Calculated properties

Task: estimate the DD-RSH-CAM result for ordered Cd₀.₂₅Zn₀.₇₅S₀.₇₅Te₀.₂₅ in P3m1 (pressure: 1 GPa).
Answer: computed smallest direct gap 1.579 eV

Task: estimate the GGA-PBEsol result for Ga₃BN₂P₂ in P4̄m2.
Answer: computed smallest direct gap 0.189 eV

Task: estimate the M06-HF result for ScPdAs in F4̄3m.
Answer: computed smallest direct gap 4.835 eV

Task: estimate the mBEEF result for ordered Mg₀.₅Cd₀.₅HOCl in P3m1.
Answer: computed smallest direct gap 3.870 eV

Q: What does HSE06 hybrid DFT give for hafnium oxide in C2/m?
A: The computed smallest direct gap is 6.622 eV.
In the lab, HfO2 (phase not stated) shows a smallest direct gap of 5.9 eV.

Q: What does r2SCAN+D4 give for Na₄AgI₅ in Immm?
A: The computed smallest direct gap is 3.132 eV.

Task: estimate the HSE06 hybrid DFT result for sodium digermanate in C2/m.
Answer: computed smallest direct gap 3.947 eV

Task: estimate the HSE06 hybrid DFT result for AgPN2 in I-42d.
Answer: computed smallest direct gap 4.196 eV

Q: What does GGA-PBEsol give for LiLa2AuO2Te2 in P-4m2?
A: The computed smallest direct gap is 1.286 eV.

Task: estimate the LC-ωPBE result for Na2ThAs2 in P-3m1 (+2.4% biaxial strain in the (11-20) plane, other dimensions held).
Answer: computed smallest direct gap 6.423 eV, ΔE vs. the undeformed cell 10.31 meV per atom and ⟨σ∥⟩ (tension positive) 2.491 GPa

Task: estimate the sX-LDA result for Al2NP in Cm (-2% uniaxial strain along [100]).
Answer: computed smallest direct gap 0.594 eV

Task: estimate the DD-RSH-CAM result for 2H-YCuO2 in P63/mmc (-1.6% uniaxial strain along [0001]).
Answer: computed smallest direct gap 5.103 eV

Q: What does GGA-PBEsol give for BeCd2Se3 in P3m1?
A: The computed smallest direct gap is 0.856 eV.

Task: estimate the r2SCAN+rVV10 result for HfMnCoGe in F4̄3m.
Answer: computed smallest direct gap 0.478 eV

Task: estimate the HSE06 hybrid DFT result for CaCdPH in P6₃mc.
Answer: computed smallest direct gap 2.322 eV

Task: estimate the HSE06 hybrid DFT result for NbOsAs in F-43m.
Answer: computed smallest direct gap 2.250 eV, hole effective mass (harmonic mean over directions) 0.464 m_e, modulus of rigidity (Hill average) 86.14 GPa, Hill-averaged Young's modulus 229.1 GPa, single-crystal elastic constant C11 318.8 GPa and single-crystal elastic constant C12 177.2 GPa

Task: estimate the DFT-LDA result for Al2B3N5 in R3m (at 20 GPa).
Answer: computed smallest direct gap 3.594 eV

Q: What does r2SCAN meta-GGA give for Cd₃SnSe₄ in I4̄2m (at the lattice parameters of Cd₃ZnSe₄)?
A: The computed smallest direct gap is 1.493 eV.

Q: What does revPBE0 give for BeZnGe₂As₄ in I4̄?
A: The computed smallest direct gap is 2.191 eV.

Q: What does HSE06 hybrid DFT give for AlB₄N₅ in Imm2 (under biaxial strain of -1% in the (001) plane)?
A: The computed smallest direct gap is 4.809 eV.

Task: estimate the evGW0@r2SCAN result for Sr2BiSbO6 in R-3.
Answer: computed smallest direct gap 4.566 eV

Q: What does WC give for La2Mn2O3Se2 in I4/mmm?
A: The computed smallest direct gap is 0.635 eV.

Q: What does GW (G0W0 from HSE06) give for KTlIn₂Cl₄ in P2/m?
A: The computed smallest direct gap is 3.530 eV.

Task: estimate the HSEsol result for MgCd3Te4 in P-4m2.
Answer: computed smallest direct gap 1.765 eV